DFT results

When La1 O4 Sr1 (space group C2/m) is calculated with PBEsol, the average nearest-neighbor distance around La (CN = 4) is 2.329 Å.